First-principles data

At the binary-encounter-Bethe (BEB) theory on Hartree-Fock orbitals with an ωB97M-V threshold level, gaseous Ni(CO) (name: carbonylnickel) (remark: not checked against measurements; its ionization threshold is unsure; Hartree-Fock's electronic state may differ from DFT's) shows a total ionisation cross section σ$_{ion}$ for 8 eV electrons of 0.0348 Å², a total ionisation cross section σ$_{ion}$ for 10 eV electrons of 0.186 Å², a total ionisation cross section σ$_{ion}$ for 12 eV electrons of 0.536 Å², a total ionisation cross section σ$_{ion}$ for 15 eV electrons of 1.08 Å², a total ionisation cross section σ$_{ion}$ for 20 eV electrons of 2.07 Å² and a total ionisation cross section σ$_{ion}$ for 30 eV electrons of 3.82 Å². At the binary-encounter-Bethe (BEB) theory on Hartree-Fock orbitals with an ωB97M-V threshold level, gaseous InH(OMe) (name: hydrido(methoxo)indium) (remark: not checked against measurements) shows a total ionisation cross section σ$_{ion}$ for 8 eV electrons of 0.00613 Å², a total ionisation cross section σ$_{ion}$ for 10 eV electrons of 0.296 Å², a total ionisation cross section σ$_{ion}$ for 12 eV electrons of 0.687 Å², a total ionisation cross section σ$_{ion}$ for 15 eV electrons of 1.64 Å², a total ionisation cross section σ$_{ion}$ for 20 eV electrons of 3.43 Å² and a total ionisation cross section σ$_{ion}$ for 30 eV electrons of 5.93 Å². At the binary-encounter-Bethe (BEB) theory on Hartree-Fock orbitals with an ωB97M-V threshold level, gaseous GeH2(iPr) (name: dihydrido(isopropyl)germanium) (remark: not checked against measurements) shows a total ionisation cross section σ$_{ion}$ for 8 eV electrons of 0.0255 Å², a total ionisation cross section σ$_{ion}$ for 10 eV electrons of 0.400 Å², a total ionisation cross section σ$_{ion}$ for 12 eV electrons of 0.868 Å², a total ionisation cross section σ$_{ion}$ for 15 eV electrons of 2.17 Å², a total ionisation cross section σ$_{ion}$ for 20 eV electrons of 5.03 Å² and a total ionisation cross section σ$_{ion}$ for 30 eV electrons of 9.10 Å². According to binary-encounter-Bethe (BEB) theory on Hartree-Fock orbitals with an ωB97M-V threshold, gaseous BF2(NH3) (name: amminedifluoroboron) (remark: not checked against measurements) has a total ionisation cross section σ$_{ion}$ for 8 eV electrons of 0.157 Å², a total ionisation cross section σ$_{ion}$ for 10 eV electrons of 0.440 Å², a total ionisation cross section σ$_{ion}$ for 12 eV electrons of 0.678 Å², a total ionisation cross section σ$_{ion}$ for 15 eV electrons of 0.949 Å², a total ionisation cross section σ$_{ion}$ for 20 eV electrons of 1.65 Å² and a total ionisation cross section σ$_{ion}$ for 30 eV electrons of 3.59 Å². According to binary-encounter-Bethe (BEB) theory on Hartree-Fock orbitals with an ωB97M-V threshold, gaseous Ni(CO)3(PH3) (name: tricarbonyl(phosphine)nickel) (remark: not checked against measurements; its ionization threshold is unsure; Hartree-Fock's electronic state may differ from DFT's) has a total ionisation cross section σ$_{ion}$ for 8 eV electrons of 0.0124 Å², a total ionisation cross section σ$_{ion}$ for 10 eV electrons of 0.195 Å², a total ionisation cross section σ$_{ion}$ for 12 eV electrons of 0.527 Å², a total ionisation cross section σ$_{ion}$ for 15 eV electrons of 1.17 Å², a total ionisation cross section σ$_{ion}$ for 20 eV electrons of 3.30 Å² and a total ionisation cross section σ$_{ion}$ for 30 eV electrons of 7.80 Å². At the binary-encounter-Bethe (BEB) theory on Hartree-Fock orbitals with an ωB97M-V threshold level, gaseous ScMe (name: methylscandium) (remark: not checked against measurements; its ionization threshold is unsure; Hartree-Fock's electronic state may differ from DFT's; spin-contaminated) shows a total ionisation cross section σ$_{ion}$ for 8 eV electrons of 0.833 Å², a total ionisation cross section σ$_{ion}$ for 10 eV electrons of 1.74 Å², a total ionisation cross section σ$_{ion}$ for 12 eV electrons of 2.66 Å², a total ionisation cross section σ$_{ion}$ for 15 eV electrons of 3.85 Å², a total ionisation cross section σ$_{ion}$ for 20 eV electrons of 5.57 Å² and a total ionisation cross section σ$_{ion}$ for 30 eV electrons of 7.36 Å². According to binary-encounter-Bethe (BEB) theory on Hartree-Fock orbitals with an ωB97M-V threshold, gaseous Fe(CO)4(NH3) (name: amminetetracarbonyliron) (remark: not checked against measurements; its ionization threshold is unsure; Hartree-Fock's electronic state may differ from DFT's) has a total ionisation cross section σ$_{ion}$ for 8 eV electrons of 0.157 Å², a total ionisation cross section σ$_{ion}$ for 10 eV electrons of 0.627 Å², a total ionisation cross section σ$_{ion}$ for 12 eV electrons of 1.05 Å², a total ionisation cross section σ$_{ion}$ for 15 eV electrons of 1.71 Å², a total ionisation cross section σ$_{ion}$ for 20 eV electrons of 3.78 Å² and a total ionisation cross section σ$_{ion}$ for 30 eV electrons of 8.82 Å². At the binary-encounter-Bethe (BEB) theory on Hartree-Fock orbitals with an ωB97M-V threshold level, gaseous Zn(OH)(iPr-amd) (name: (N,N'-diisopropylacetamidinato)(hydroxo)zinc) (remark: not checked against measurements) shows a total ionisation cross section σ$_{ion}$ for 8 eV electrons of 0.0680 Å², a total ionisation cross section σ$_{ion}$ for 10 eV electrons of 0.462 Å², a total ionisation cross section σ$_{ion}$ for 12 eV electrons of 0.929 Å², a total ionisation cross section σ$_{ion}$ for 15 eV electrons of 2.83 Å², a total ionisation cross section σ$_{ion}$ for 20 eV electrons of 8.36 Å² and a total ionisation cross section σ$_{ion}$ for 30 eV electrons of 17.2 Å². At the binary-encounter-Bethe (BEB) theory on Hartree-Fock orbitals with an ωB97M-V threshold level, gaseous Fe(chd)(CO)2 (name: dicarbonyl(1,3-cyclohexadiene)iron) (remark: not checked against measurements; its ionization threshold is unsure; Hartree-Fock's electronic state may differ from DFT's; a ground state's spin is unsure) shows a total ionisation cross section σ$_{ion}$ for 8 eV electrons of 0.148 Å², a total ionisation cross section σ$_{ion}$ for 10 eV electrons of 0.712 Å², a total ionisation cross section σ$_{ion}$ for 12 eV electrons of 1.41 Å², a total ionisation cross section σ$_{ion}$ for 15 eV electrons of 2.99 Å², a total ionisation cross section σ$_{ion}$ for 20 eV electrons of 6.54 Å² and a total ionisation cross section σ$_{ion}$ for 30 eV electrons of 13.0 Å². According to binary-encounter-Bethe (BEB) theory on Hartree-Fock orbitals with an ωB97M-V threshold, gaseous Ga(EtCp)Me (name: (ethylcyclopentadienyl)(methyl)gallium) (remark: not checked against measurements) has a total ionisation cross section σ$_{ion}$ for 8 eV electrons of 0.225 Å², a total ionisation cross section σ$_{ion}$ for 10 eV electrons of 1.14 Å², a total ionisation cross section σ$_{ion}$ for 12 eV electrons of 2.27 Å², a total ionisation cross section σ$_{ion}$ for 15 eV electrons of 4.24 Å², a total ionisation cross section σ$_{ion}$ for 20 eV electrons of 8.89 Å² and a total ionisation cross section σ$_{ion}$ for 30 eV electrons of 15.7 Å². According to binary-encounter-Bethe (BEB) theory on Hartree-Fock orbitals with an ωB97M-V threshold, gaseous AlPhCl (name: chloro(phenyl)aluminium) (remark: not checked against measurements) has a total ionisation cross section σ$_{ion}$ for 8 eV electrons of 0.0795 Å², a total ionisation cross section σ$_{ion}$ for 10 eV electrons of 0.549 Å², a total ionisation cross section σ$_{ion}$ for 12 eV electrons of 1.53 Å², a total ionisation cross section σ$_{ion}$ for 15 eV electrons of 3.66 Å², a total ionisation cross section σ$_{ion}$ for 20 eV electrons of 7.74 Å² and a total ionisation cross section σ$_{ion}$ for 30 eV electrons of 13.4 Å². According to binary-encounter-Bethe (BEB) theory on Hartree-Fock orbitals with an ωB97M-V threshold, gaseous W(NtBu) (name: (tert-butylimido)tungsten) (remark: not checked against measurements; Hartree-Fock's electronic state may differ from DFT's) has a total ionisation cross section σ$_{ion}$ for 8 eV electrons of 0.402 Å², a total ionisation cross section σ$_{ion}$ for 10 eV electrons of 1.11 Å², a total ionisation cross section σ$_{ion}$ for 12 eV electrons of 2.11 Å², a total ionisation cross section σ$_{ion}$ for 15 eV electrons of 3.94 Å², a total ionisation cross section σ$_{ion}$ for 20 eV electrons of 7.72 Å² and a total ionisation cross section σ$_{ion}$ for 30 eV electrons of 12.9 Å². At the binary-encounter-Bethe (BEB) theory on Hartree-Fock orbitals with an ωB97M-V threshold level, gaseous Fe(CO)2 (name: dicarbonyliron) (remark: not checked against measurements; Hartree-Fock's electronic state may differ from DFT's) shows a total ionisation cross section σ$_{ion}$ for 8 eV electrons of 0.232 Å², a total ionisation cross section σ$_{ion}$ for 10 eV electrons of 0.650 Å², a total ionisation cross section σ$_{ion}$ for 12 eV electrons of 1.04 Å², a total ionisation cross section σ$_{ion}$ for 15 eV electrons of 1.53 Å², a total ionisation cross section σ$_{ion}$ for 20 eV electrons of 2.80 Å² and a total ionisation cross section σ$_{ion}$ for 30 eV electrons of 5.30 Å². At the binary-encounter-Bethe (BEB) theory on Hartree-Fock orbitals with an ωB97M-V threshold level, gaseous Ti(NH2)(NMe2)2 (name: amidobis(dimethylamido)titanium) (remark: not checked against measurements; Hartree-Fock's electronic state may differ from DFT's) shows a total ionisation cross section σ$_{ion}$ for 8 eV electrons of 0.350 Å², a total ionisation cross section σ$_{ion}$ for 10 eV electrons of 0.843 Å², a total ionisation cross section σ$_{ion}$ for 12 eV electrons of 1.80 Å², a total ionisation cross section σ$_{ion}$ for 15 eV electrons of 3.69 Å², a total ionisation cross section σ$_{ion}$ for 20 eV electrons of 8.17 Å² and a total ionisation cross section σ$_{ion}$ for 30 eV electrons of 14.9 Å². At the binary-encounter-Bethe (BEB) theory on Hartree-Fock orbitals with an ωB97M-V threshold level, gaseous Mo(CO)2(PH3) (name: dicarbonyl(phosphine)molybdenum) (remark: not checked against measurements; Hartree-Fock's electronic state may differ from DFT's) shows a total ionisation cross section σ$_{ion}$ for 8 eV electrons of 0.358 Å², a total ionisation cross section σ$_{ion}$ for 10 eV electrons of 1.62 Å², a total ionisation cross section σ$_{ion}$ for 12 eV electrons of 2.77 Å², a total ionisation cross section σ$_{ion}$ for 15 eV electrons of 4.43 Å², a total ionisation cross section σ$_{ion}$ for 20 eV electrons of 7.82 Å² and a total ionisation cross section σ$_{ion}$ for 30 eV electrons of 12.6 Å². At the binary-encounter-Bethe (BEB) theory on Hartree-Fock orbitals with an ωB97M-V threshold level, gaseous Mn(allyl)2 (name: bis(allyl)manganese) (remark: not checked against measurements; Hartree-Fock's electronic state may differ from DFT's; a ground state's spin is unsure) shows a total ionisation cross section σ$_{ion}$ for 8 eV electrons of 0.385 Å², a total ionisation cross section σ$_{ion}$ for 10 eV electrons of 1.12 Å², a total ionisation cross section σ$_{ion}$ for 12 eV electrons of 2.05 Å², a total ionisation cross section σ$_{ion}$ for 15 eV electrons of 3.68 Å², a total ionisation cross section σ$_{ion}$ for 20 eV electrons of 7.19 Å² and a total ionisation cross section σ$_{ion}$ for 30 eV electrons of 12.5 Å². According to binary-encounter-Bethe (BEB) theory on Hartree-Fock orbitals with an ωB97M-V threshold, gaseous Mo(MeCp) (name: (methylcyclopentadienyl)molybdenum) (remark: not checked against measurements; Hartree-Fock's electronic state may differ from DFT's) has a total ionisation cross section σ$_{ion}$ for 8 eV electrons of 0.821 Å², a total ionisation cross section σ$_{ion}$ for 10 eV electrons of 1.87 Å², a total ionisation cross section σ$_{ion}$ for 12 eV electrons of 3.24 Å², a total ionisation cross section σ$_{ion}$ for 15 eV electrons of 5.26 Å², a total ionisation cross section σ$_{ion}$ for 20 eV electrons of 9.08 Å² and a total ionisation cross section σ$_{ion}$ for 30 eV electrons of 14.4 Å². According to binary-encounter-Bethe (BEB) theory on Hartree-Fock orbitals with an ωB97M-V threshold, gaseous Sb(SiMe3) (name: (trimethylsilyl)antimony) (remark: not checked against measurements) has a total ionisation cross section σ$_{ion}$ for 8 eV electrons of 0.0706 Å², a total ionisation cross section σ$_{ion}$ for 10 eV electrons of 1.37 Å², a total ionisation cross section σ$_{ion}$ for 12 eV electrons of 2.67 Å², a total ionisation cross section σ$_{ion}$ for 15 eV electrons of 4.77 Å², a total ionisation cross section σ$_{ion}$ for 20 eV electrons of 8.88 Å² and a total ionisation cross section σ$_{ion}$ for 30 eV electrons of 14.1 Å². At the binary-encounter-Bethe (BEB) theory on Hartree-Fock orbitals with an ωB97M-V threshold level, gaseous GaMePh (name: methyl(phenyl)gallium) (remark: not checked against measurements) shows a total ionisation cross section σ$_{ion}$ for 8 eV electrons of 0.195 Å², a total ionisation cross section σ$_{ion}$ for 10 eV electrons of 0.713 Å², a total ionisation cross section σ$_{ion}$ for 12 eV electrons of 1.83 Å², a total ionisation cross section σ$_{ion}$ for 15 eV electrons of 3.70 Å², a total ionisation cross section σ$_{ion}$ for 20 eV electrons of 7.63 Å² and a total ionisation cross section σ$_{ion}$ for 30 eV electrons of 13.2 Å². According to binary-encounter-Bethe (BEB) theory on Hartree-Fock orbitals with an ωB97M-V threshold, gaseous Sc(SH)2 (name: bis(sulfanyl)scandium) (remark: not checked against measurements; Hartree-Fock's electronic state may differ from DFT's) has a total ionisation cross section σ$_{ion}$ for 8 eV electrons of 0.0986 Å², a total ionisation cross section σ$_{ion}$ for 10 eV electrons of 0.349 Å², a total ionisation cross section σ$_{ion}$ for 12 eV electrons of 1.59 Å², a total ionisation cross section σ$_{ion}$ for 15 eV electrons of 3.73 Å², a total ionisation cross section σ$_{ion}$ for 20 eV electrons of 6.84 Å² and a total ionisation cross section σ$_{ion}$ for 30 eV electrons of 10.2 Å². At the binary-encounter-Bethe (BEB) theory on Hartree-Fock orbitals with an ωB97M-V threshold level, gaseous Ga(NMe3) (name: (trimethylamine)gallium) (remark: not checked against measurements) shows a total ionisation cross section σ$_{ion}$ for 8 eV electrons of 2.05 Å², a total ionisation cross section σ$_{ion}$ for 10 eV electrons of 3.04 Å², a total ionisation cross section σ$_{ion}$ for 12 eV electrons of 3.95 Å², a total ionisation cross section σ$_{ion}$ for 15 eV electrons of 5.20 Å², a total ionisation cross section σ$_{ion}$ for 20 eV electrons of 7.83 Å² and a total ionisation cross section σ$_{ion}$ for 30 eV electrons of 11.6 Å². According to binary-encounter-Bethe (BEB) theory on Hartree-Fock orbitals with an ωB97M-V threshold, gaseous ZnCl(NEtMe) (name: chloro(ethylmethylamido)zinc) (remark: not checked against measurements) has a total ionisation cross section σ$_{ion}$ for 8 eV electrons of 0.00216 Å², a total ionisation cross section σ$_{ion}$ for 10 eV electrons of 0.373 Å², a total ionisation cross section σ$_{ion}$ for 12 eV electrons of 0.725 Å², a total ionisation cross section σ$_{ion}$ for 15 eV electrons of 2.21 Å², a total ionisation cross section σ$_{ion}$ for 20 eV electrons of 5.56 Å² and a total ionisation cross section σ$_{ion}$ for 30 eV electrons of 10.5 Å². According to binary-encounter-Bethe (BEB) theory on Hartree-Fock orbitals with an ωB97M-V threshold, gaseous NbCl (name: niobium monochloride) (remark: not checked against measurements; Hartree-Fock's electronic state may differ from DFT's) has a total ionisation cross section σ$_{ion}$ for 8 eV electrons of 0.155 Å², a total ionisation cross section σ$_{ion}$ for 10 eV electrons of 0.688 Å², a total ionisation cross section σ$_{ion}$ for 12 eV electrons of 1.44 Å², a total ionisation cross section σ$_{ion}$ for 15 eV electrons of 3.09 Å², a total ionisation cross section σ$_{ion}$ for 20 eV electrons of 5.31 Å² and a total ionisation cross section σ$_{ion}$ for 30 eV electrons of 7.65 Å². At the binary-encounter-Bethe (BEB) theory on Hartree-Fock orbitals with an ωB97M-V threshold level, gaseous Mo(Me-amd) (name: (N,N'-dimethylacetamidinato)molybdenum) (remark: not checked against measurements; Hartree-Fock's electronic state may differ from DFT's) shows a total ionisation cross section σ$_{ion}$ for 8 eV electrons of 0.902 Å², a total ionisation cross section σ$_{ion}$ for 10 eV electrons of 1.79 Å², a total ionisation cross section σ$_{ion}$ for 12 eV electrons of 2.90 Å², a total ionisation cross section σ$_{ion}$ for 15 eV electrons of 4.84 Å², a total ionisation cross section σ$_{ion}$ for 20 eV electrons of 8.72 Å² and a total ionisation cross section σ$_{ion}$ for 30 eV electrons of 14.3 Å². At the binary-encounter-Bethe (BEB) theory on Hartree-Fock orbitals with an ωB97M-V threshold level, gaseous HfI(NMe2) (name: (dimethylamido)iodohafnium) (remark: not checked against measurements; Hartree-Fock's electronic state may differ from DFT's) shows a total ionisation cross section σ$_{ion}$ for 8 eV electrons of 0.352 Å², a total ionisation cross section σ$_{ion}$ for 10 eV electrons of 1.13 Å², a total ionisation cross section σ$_{ion}$ for 12 eV electrons of 2.82 Å², a total ionisation cross section σ$_{ion}$ for 15 eV electrons of 5.46 Å², a total ionisation cross section σ$_{ion}$ for 20 eV electrons of 9.42 Å² and a total ionisation cross section σ$_{ion}$ for 30 eV electrons of 14.3 Å². According to binary-encounter-Bethe (BEB) theory on Hartree-Fock orbitals with an ωB97M-V threshold, gaseous CBr2I (name: dibromoiodomethyl radical) (remark: not checked against measurements) has a total ionisation cross section σ$_{ion}$ for 8 eV electrons of 0.0166 Å², a total ionisation cross section σ$_{ion}$ for 10 eV electrons of 0.286 Å², a total ionisation cross section σ$_{ion}$ for 12 eV electrons of 1.05 Å², a total ionisation cross section σ$_{ion}$ for 15 eV electrons of 3.37 Å², a total ionisation cross section σ$_{ion}$ for 20 eV electrons of 7.00 Å² and a total ionisation cross section σ$_{ion}$ for 30 eV electrons of 11.3 Å². According to binary-encounter-Bethe (BEB) theory on Hartree-Fock orbitals with an ωB97M-V threshold, gaseous Ru(C6H6)2 (name: bis(benzene)ruthenium) (remark: not checked against measurements; Hartree-Fock's electronic state may differ from DFT's) has a total ionisation cross section σ$_{ion}$ for 8 eV electrons of 0.534 Å², a total ionisation cross section σ$_{ion}$ for 10 eV electrons of 1.61 Å², a total ionisation cross section σ$_{ion}$ for 12 eV electrons of 3.50 Å², a total ionisation cross section σ$_{ion}$ for 15 eV electrons of 6.97 Å², a total ionisation cross section σ$_{ion}$ for 20 eV electrons of 13.3 Å² and a total ionisation cross section σ$_{ion}$ for 30 eV electrons of 22.8 Å². At the binary-encounter-Bethe (BEB) theory on Hartree-Fock orbitals with an ωB97M-V threshold level, gaseous In(tBu)3 (name: tris(tert-butyl)indium) (remark: not checked against measurements) shows a total ionisation cross section σ$_{ion}$ for 8 eV electrons of 0.198 Å², a total ionisation cross section σ$_{ion}$ for 10 eV electrons of 1.19 Å², a total ionisation cross section σ$_{ion}$ for 12 eV electrons of 2.11 Å², a total ionisation cross section σ$_{ion}$ for 15 eV electrons of 5.04 Å², a total ionisation cross section σ$_{ion}$ for 20 eV electrons of 12.9 Å² and a total ionisation cross section σ$_{ion}$ for 30 eV electrons of 24.6 Å². At the binary-encounter-Bethe (BEB) theory on Hartree-Fock orbitals with an ωB97M-V threshold level, gaseous HfCl(OMe)2 (name: chlorodimethoxohafnium) (remark: not checked against measurements; Hartree-Fock's electronic state may differ from DFT's) shows a total ionisation cross section σ$_{ion}$ for 8 eV electrons of 0.253 Å², a total ionisation cross section σ$_{ion}$ for 10 eV electrons of 0.645 Å², a total ionisation cross section σ$_{ion}$ for 12 eV electrons of 0.965 Å², a total ionisation cross section σ$_{ion}$ for 15 eV electrons of 2.59 Å², a total ionisation cross section σ$_{ion}$ for 20 eV electrons of 5.77 Å² and a total ionisation cross section σ$_{ion}$ for 30 eV electrons of 10.6 Å². According to binary-encounter-Bethe (BEB) theory on Hartree-Fock orbitals with an ωB97M-V threshold, gaseous Pt(acac)2 (name: bis(acetylacetonato)platinum) (remark: not checked against measurements; Hartree-Fock's electronic state may differ from DFT's) has a total ionisation cross section σ$_{ion}$ for 8 eV electrons of 0.0554 Å², a total ionisation cross section σ$_{ion}$ for 10 eV electrons of 0.551 Å², a total ionisation cross section σ$_{ion}$ for 12 eV electrons of 1.66 Å², a total ionisation cross section σ$_{ion}$ for 15 eV electrons of 4.00 Å², a total ionisation cross section σ$_{ion}$ for 20 eV electrons of 10.3 Å² and a total ionisation cross section σ$_{ion}$ for 30 eV electrons of 20.7 Å². According to binary-encounter-Bethe (BEB) theory on Hartree-Fock orbitals with an ωB97M-V threshold, gaseous Rh(EtCp)(C2H4)2 (name: (ethylcyclopentadienyl)bis(ethylene)rhodium) (remark: not checked against measurements; Hartree-Fock's electronic state may differ from DFT's) has a total ionisation cross section σ$_{ion}$ for 8 eV electrons of 0.204 Å², a total ionisation cross section σ$_{ion}$ for 10 eV electrons of 0.912 Å², a total ionisation cross section σ$_{ion}$ for 12 eV electrons of 2.25 Å², a total ionisation cross section σ$_{ion}$ for 15 eV electrons of 5.20 Å², a total ionisation cross section σ$_{ion}$ for 20 eV electrons of 11.7 Å² and a total ionisation cross section σ$_{ion}$ for 30 eV electrons of 21.6 Å². According to binary-encounter-Bethe (BEB) theory on Hartree-Fock orbitals with an ωB97M-V threshold, gaseous Ta(NMe2) (name: (dimethylamido)tantalum) (remark: not checked against measurements; its ionization threshold is unsure; Hartree-Fock's electronic state may differ from DFT's) has a total ionisation cross section σ$_{ion}$ for 8 eV electrons of 0.486 Å², a total ionisation cross section σ$_{ion}$ for 10 eV electrons of 1.75 Å², a total ionisation cross section σ$_{ion}$ for 12 eV electrons of 3.10 Å², a total ionisation cross section σ$_{ion}$ for 15 eV electrons of 4.85 Å², a total ionisation cross section σ$_{ion}$ for 20 eV electrons of 7.71 Å² and a total ionisation cross section σ$_{ion}$ for 30 eV electrons of 11.4 Å².